Computed values

When a W atom (in Cl3W; bonded to 3 Cl, and to 6 Al of the surface) of the adsorbed product of the step WCl4* → WCl3* + Cl* (earlier: WCl5 dissociates at its bond to Cl) on pristine Al(111) (θ = 0.91 nm⁻²) is calculated with PBEsol ΔSCF on r²SCAN+rVV10 geometries (remark: not checked against measurements; the product may have lower forms; less sure for a transition metal in a compound), the work-function-corrected W 4f7/2 binding energy shift vs. W with 6 bonded F neighbours in WF₆ vapour (Φ of the adsorbate-free surface added) is -10.29 eV.
We ran rev-vdW-DF2 on SiH₃N(CH₃)₂ adsorbate on the Si-terminated (011) surface of IrSi (axis setting b < a < c) precovered with 5.1 F atoms per nm² (1.57 nm² of surface per periodic cell) (remark: it may split as it lands) and found that its net charge of the adsorbed species by Bader analysis is 0.49 e, its work function change upon adsorption, ΔΦ is -1.20 eV and its highest adsorbate normal-mode frequency (harmonic approximation) is 3065 cm^-1.
We ran binary-encounter-Bethe (BEB) theory on G0W0 levels//ωB97X-D3(BJ) on gaseous Pb(OH)3 (name: trihydroxolead) (remark: not checked against measurements; too low, as an outer core shell is left out) and found that its peak position of the electron-impact ionization cross section is 82 eV.
We ran TASK on V_N + F near the Al₂SiO₅/GaN(0001) interface (1.5 Å deep in GaN, interface 1, Ga-face (0001) GaN/Al₂SiO₅) (remark: one site in one model; a metastable level in HSE06; its depth differs with its charge; the same calculation in HSE06 missed its lab check) and found that its defect transition level (+1/0) above EV of GaN is 1.31 eV.
We ran ωB97M-V//ωB97X-D3(BJ) on the gas-phase insertion ReCl5 + SiF2 → Re(SiClF2)Cl4 (remark: this method missed its lab check on transition metals' reaction enthalpies; strong spin-orbit coupling is left out) and found that its enthalpy of reaction at 298 K is -189.6 kJ mol⁻¹, its Gibbs free energy of the products relative to the reactants at 100 °C and 1 bar is -131.3 kJ mol⁻¹, its Gibbs free energy of the products relative to the reactants at 200 °C and 1 bar is -114.7 kJ mol⁻¹, its Gibbs free energy of the products relative to the reactants at 300 °C and 1 bar is -98.1 kJ mol⁻¹ and its Gibbs free energy of the products relative to the reactants at 400 °C and 1 bar is -81.6 kJ mol⁻¹.
When Ta on Ga's site in CuAu-I ordered InGaAs2 (P-4m2) (an ordered alloy, in its lowest form at each charge) is calculated with r²SCAN (remark: not checked against measurements), the Ω_rel for q = +2 with EF at the valence-band maximum is 12.3 Å³, the ΔV_rel (q = +2, EF = EC) is 43.0 Å³, the ∂E^f/∂ε_biax, (001) plane, tensile ε > 0, q = +2, EF = VBM is -126 meV/% and the dE_f/dε under uniaxial stress ∥ [100] (tetragonal setting, tensile ε > 0, charge state +2, EF = E_VBM) is -62 meV/%.
When B on Si's site next to C on Si's site in 4H-SiC (P63mc) (in its lowest form at each charge) is calculated with DD-r²SCAN (remark: the pair may not be bound; its two charges lie on unlike sites or axes; not checked against measurements), the (0/−1) acceptor level above the valence band is 1.07 eV, the pressure coefficient of the (0/-1) transition level relative to the valence band maximum is -16 meV/GPa and the shift per unit pressure of the (0/-1) trap depth measured from the conduction band edge, EC − ET is 19 meV/GPa.
We ran r²SCAN+rVV10 on the polar Pca2₁ phase of HfO₂ with 9.38 cat.% Sc and 9.38 cat.% V (zero stress, single Hf₂₆Sc₃V₃O₆₄ SQS, single domain, axis 1 ∥ long axis, axis 3 ∥ P (fluorite reference)) (remark: not checked against measurements) and found that its piezoelectric stress constant e31 is -2.64 C/m², its piezoelectric stress constant e32 is -1.41 C/m², its piezoelectric stress constant e15 is -0.69 C/m² and its piezoelectric stress constant e24 is 0.32 C/m².
We ran HSE on C on O's site in wurtzite ZnO (P63mc) (net spin 0 μB at charge +4 and 1 μB at charge +3) (remark: the same atoms are lower as another defect; one charge is never the lowest (negative U); an unsure charge correction; from an extrapolated curve; such values missed their lab check) and found that its relaxation energy in charge state +3, from the equilibrium geometry of charge state +4 is 1.13 eV and its S (q = +3, from the q = +4 geometry) is 61.
We ran harmonic transition-state theory on rev-vdW-DF2 on the elementary step MoO₂F₂* → MoOF₂* + O* on O-covered Mo(110) with 10.7 preadsorbed O atoms per nm² (1.12 nm² of surface per periodic cell) (remark: this method missed its lab check on clean surfaces' barriers; the layer has a lower arrangement that the search missed; the barrier may be far too high, as the path may not begin at the reactant's lowest pose; the layer rearranges into a higher form than its reference, and a lower one may exist) and found that its log10 γ (reaction probability per gas-phase collision with the surface, no blocking by the layer, 300 °C) is 0.0.
We ran transition-state theory with Eckart tunneling on r²SCAN-D4//ωB97X-D3(BJ) on the gas-phase oxidative addition Ru(acac)2(CO) + HI → RuH(acac)2I(CO) (acac: acetylacetonate) (remark: the same calculation in ωB97M-V missed its lab check on rates; may be far slower at low pressure) and found that its log10 of the bimolecular rate constant in cm³/(molecule·s) at 100 °C (high-pressure limit) is -12.9, its log10 of the bimolecular rate constant in cm³/(molecule·s) at 200 °C (high-pressure limit) is -13.1, its log10 of the bimolecular rate constant in cm³/(molecule·s) at 300 °C (high-pressure limit) is -13.2 and its log10 of the bimolecular rate constant in cm³/(molecule·s) at 400 °C (high-pressure limit) is -13.3.
When the gas-phase dissociative ionization e⁻ + LaH(NEtMe)2 → LaH(NEtMe)⁺ (rearranged) + NEtMe + 2 e⁻ is calculated with PBE0-D3(BJ)//ωB97X-D3(BJ) (remark: not checked against measurements), the thermodynamic threshold (T = 0 K) is 8.37 eV.